[hybrid DFT (HSE06)] AuHf3 in P4/mmm: density of states within about 0.2 eV of the Fermi level = 0.478 states/eV per atom, mean Fermi velocity = 3.776 10⁵ m/s
[r²SCAN+SOC] LaCr2SiGeC in P4mm: net magnetic moment = 0.59 μB per atom
[DFT-PBEsol] CdO in Fm-3m, -1% equibiaxial strain in (001): density of states within about 0.2 eV of the Fermi level = 0.179 states/eV per atom, mean Fermi velocity = 2.287 10⁵ m/s, energy relative to the unstrained cell = 1.735 meV/atom, mean in-plane stress, positive in tension = -2.220 GPa
[HSE06+D3] CBrN in I4mm, under 4 GPa pressure: lattice constant a = 4.680 Å, lattice constant c = 5.555 Å, density = 2.892 g/cm³, mean distance to the nearest neighbour = 1.358 Å, mean distance from the Br site to its first shell of neighbours = 1.766 Å [expt.: CBrN (Pmmn) at ambient pressure: density = 2.005 g/cm³]